Task: estimate the PET-OMAD-S (machine-learned potential) result for Ga<sub>3</sub>RhIr<sub>2</sub>Mg<sub>3</sub> [P-62m].
Answer: C<sub>44</sub> 57.62 GPa, VRH Poisson's ratio 0.336, longitudinal wave velocity of the polycrystalline aggregate 4.512 km s⁻¹, transverse sound velocity v<sub>t</sub> of the polycrystalline aggregate 2.241 km s⁻¹ and Debye temperature from elastic constants 301.3 K

Task: estimate the r2SCAN result for the (100) GaPt<sub>2</sub>YSi surface [P4/nmm] (thickness t = 8.3 Å).
Answer: E<sub>surf</sub> 1.38 J/m^2

Q: What does PBEsol give for cubic double perovskite TaScBa<sub>2</sub>O<sub>6</sub>?
A: The E<sub>f</sub> is -3.30 eV per atom.

Task: estimate the r2SCAN+D3(BJ) result for a neutral Se vacancy (site 3 of 3) in WMoSSe3 [P-6m2] (36-atom cell, from the pure elements).
Answer: E<sub>form</sub> 3.03 eV

Q: What does LDA give for an Au dopant on a Fe site (next to 6 Ga and 3 U) in Ga<sub>3</sub>PtFe<sub>2</sub>U<sub>3</sub> [P3] (1-in-6 replacement)?
A: The D(E) averaged from about 0.4 eV below to about 0.4 eV above E<sub>F</sub> is 1.700 states/eV per atom, the spin polarization near E<sub>F</sub> is 22.38 %, the M<sub>tot</sub> per cell is 5.965 μ_B and the largest local spin magnetic moment μ<sub>spin</sub> is 0.795 μ_B.

Task: estimate the r2SCAN result for a neutral vacant Al site in AlGa<sub>2</sub>Hf<sub>2</sub> [P4/mbm] (vs. pure elements, 40 atoms/cell).
Answer: E<sub>form</sub> 1.93 eV

In the lab, undoped ZnSnP2 (I-42d) shows a band gap of 1.66 eV (298 K, direct).
Q: What does DD-r2SCANH give for a Te dopant on a Zn site in chalcopyrite-type zinc tin phosphide (Te doping level: 10%)?
A: The theoretical largest spacing between adjacent energy levels near the Fermi level is 1.277 eV and the theoretical energy separation between the highest filled and lowest empty states is 1.277 eV.

Task: estimate the HSE06 result for a neutral vacant O site (next to 2 Nb) in TiNb<sub>2</sub>Ba<sub>3</sub>O<sub>9</sub> [P-3m1] (vs. pure elements, 30 atoms/cell) (remark: doubtful: it includes the strain energy of another functional's geometry).
Answer: E<sub>form</sub> 6.59 eV

Task: estimate the r2SCAN-L result for SnGeSiO6 [P312] (remark: doubtful: it includes the strain energy of another functional's geometry).
Answer: E<sub>f</sub> -2.07 eV per atom

Q: What does MACE-MPA-0 (machine-learned potential) give for Te substituting for Si in Mg2SiO4 [Fd-3m] (1 in 8)?
A: The energy of substitution is 5.79 eV.

Task: estimate the PBEsol result for the (100) Ag<sub>2</sub>Ca<sub>3</sub> surface [P4/mbm] (thickness t = 16.0 Å).
Answer: theoretical band-gap energy 0.00 eV

Task: estimate the r2SCAN+SOC result for AlW<sub>2</sub>Ti<sub>2</sub>C<sub>3</sub> [P6<sub>3</sub>mc].
Answer: D(E) averaged from about 0.4 eV below to about 0.4 eV above E<sub>F</sub> 0.282 states/eV per atom

Q: What does PBEsol give for the (0001) Zn<sub>3</sub>Au<sub>2</sub> surface [P-3m1] (thickness t = 10.6 Å) (remark: doubtful)?
A: The WF is 4.42 eV.

Q: What does r2SCAN give for a Te dopant on a Se site (site 1 of 2) in 4Hb-tantalum diselenide [P6<sub>3</sub>/mmc] (1-in-24 replacement)?
A: The D(E) averaged from about 0.4 eV below to about 0.4 eV above E<sub>F</sub> is 0.529 states/eV per atom.

Q: What does r2SCAN give for an Ag dopant on a Rh site in CoRhW<sub>2</sub> [I4/mmm] (1-in-8 replacement)?
A: The D(E) averaged from about 0.4 eV below to about 0.4 eV above E<sub>F</sub> is 0.585 states/eV per atom.

Q: What does r2SCAN give for AuSbTe<sub>2</sub> [Cmmm]?
A: The D(E) averaged from about 0.4 eV below to about 0.4 eV above E<sub>F</sub> is 0.451 states/eV per atom.

Q: What does PBEsol give for a thin (101)-oriented layer of Au<sub>2</sub>LaCa<sub>2</sub> (slab thickness of about 8 Å, indexed in the ordered cell, Ca atoms nearest the surface replaced with Ba)?
A: The mean nearest-neighbor separation is 2.949 angstrom, the distance between the outermost atomic planes is 7.433 angstrom and the distance from a substituted site to the nearest host atom in the film is 3.269 angstrom.

Q: What does HSE06 give for a neutral K vacancy in K2MgSnTe4 [I-42m] (32-atom cell) (remark: doubtful)?
A: The M<sub>tot</sub> per cell is 1 μ_B.

Q: What does PBEsol+DMFT give for the (110) NbTi<sub>2</sub>Mg surface [P4/mmm] (thickness t = 4.7 Å)?
A: The maximum long-time d-shell magnetic moment in the paramagnetic phase is 0.292 μ_B, the highest instantaneous on-site magnetic moment of the d electrons is 1.836 μ_B and the quasiparticle mass enhancement factor m*/m<sub>b</sub> is 1.241.

Q: What does LDA give for a Co dopant on a Pt site (next to 4 Pt and 8 W) in PtW [Amm2] (1-in-18 replacement)?
A: The D(E) averaged from about 0.4 eV below to about 0.4 eV above E<sub>F</sub> is 0.642 states/eV per atom.

Q: What does TM give for a neutral Al antisite on the Fe site in Al<sub>5</sub>Fe [I4/mcm] (in the aluminum-rich limit, using a cell of 24 atoms) (remark: doubtful: it includes the strain energy of another functional's geometry)?
A: The E<sub>form</sub> is 0.73 eV.

Task: estimate the PET-MAD-S 1.6 (machine-learned potential) result for a neutral C vacancy (next to 6 Ta) in Zr2Ta3C5 [I4/mmm] (50-atom cell, from the pure elements).
Answer: E<sub>form</sub> 0.72 eV

Q: What does r2SCAN+D3(BJ) give for In<sub>4</sub>SeS<sub>3</sub> [P1]?
A: The E<sub>f</sub> is -0.72 eV per atom.

Q: What does HSE06 give for a neutral Cu interstitial in Cu<sub>2</sub>CaSrF<sub>8</sub> [I-4] (cell size N<sub>atoms</sub> = 24)?
A: The theoretical largest spacing between adjacent energy levels near the Fermi level is 2.056 eV, the theoretical energy separation between the highest filled and lowest empty states is 0.167 eV, the M<sub>tot</sub> per cell is 3 μ_B and the largest local spin magnetic moment μ<sub>spin</sub> is 0.834 μ_B.